[DFT (LDA)] MnIrTe in F-43m (remark: without LO-TO splitting): top optical phonon = 189 cm-1